We ran r²SCAN+rVV10 on the etch step *In + *OH + HF(g) + H2O(g) → *In-F + H2O(g) + H2O(g) (HF turning OH into H2O, with H2O as the proton's relay, with its F going to In) on a-InGaZnO4 surface, OH coverage 6.9 nm⁻² (surface area of 1.16 nm² per cell) (remark: one patch of a glass that a learned potential made; the saddle covers only a later part of the step; the surface is metastable, as it has a lower form) and found that its In-F distance at the transition state (a bond that the reaction forms) is 2.85 Å, its O-H distance at the transition state (a bond that the reaction forms, shorter of two) is 1.00 Å, its O-H distance at the transition state (a bond that the reaction forms, longer of two) is 1.01 Å, its F-H distance at the transition state (a bond that the reaction breaks) is 1.47 Å, its O-H distance at the transition state (a bond that the reaction breaks) is 1.68 Å and its O-In distance at the transition state (a bond that the reaction breaks) is 2.23 Å.

When the etch step *In + *PH2 + HF(g) → *In-F + PH3(g) (HF turning PH2 into PH3; once the site has reacted with 1 HF) on InP(100)-(2×2), ending in P dimers with one H each (surface area of 1.39 nm² per cell) is calculated with r²SCAN+rVV10, the In-F distance at the transition state (a bond that the reaction forms) is 2.02 Å, the P-H distance at the transition state (a bond that the reaction forms) is 1.41 Å, the F-H distance at the transition state (a bond that the reaction breaks) is 2.50 Å, the P-In distance at the transition state (a bond that the reaction breaks) is 4.20 Å, the P-P distance at the transition state (a bond that the reaction breaks) is 2.13 Å and the lower bound on the transition state's imaginary frequency is 30 cm-1.